Calculated properties

* Ba8As5 in C2/m: r2SCAN+rVV10 average atomic basin volume of barium from Bader analysis 40.4 Å^3, average atomic basin volume of arsenic from Bader analysis 56.1 Å^3
* Li2CeAgBi2 in P-3m1: DFT (r2SCAN) average atomic basin volume of lithium from Bader analysis 3.8 Å^3, average atomic basin volume of cerium from Bader analysis 24.2 Å^3, average atomic basin volume of silver from Bader analysis 24.9 Å^3, average atomic basin volume of bismuth from Bader analysis 43.8 Å^3
* CrSbS in P213: DFT (r2SCAN) average atomic basin volume of chromium from Bader analysis 11.9 Å^3, average atomic basin volume of antimony from Bader analysis 26.2 Å^3, average atomic basin volume of sulfur from Bader analysis 22.2 Å^3
* TiTaFe2Ir2Al2 in P-4m2: DFT (r2SCAN) average atomic basin volume of titanium from Bader analysis 8.9 Å^3, average atomic basin volume of tantalum from Bader analysis 12.5 Å^3, average atomic basin volume of iron from Bader analysis 13.9 Å^3, average atomic basin volume of iridium from Bader analysis 24.9 Å^3, average atomic basin volume of aluminum from Bader analysis 5.6 Å^3